DFT results

orthorhombic C3MoSi2 [Imm2] by GGA-PBEsol → unit cell dimension a 3.030 Å, lattice constant b 9.591 Å, cell parameter along the c axis 4.606 Å, density 4.667 g cm⁻³, average nearest-neighbor distance 1.904 Å, shortest interatomic distance d_min 1.878 Å
α-lithium gallate, fluorine incorporated on the oxygen sublattice, 1 in 14 by r²SCAN → unit cell dimension a 2.950 Å, cell parameter along the c axis 14.55 Å, average distance from the dopant site to its 6 nearest neighbors 2.174 Å, change in cell volume per atom 3.666 %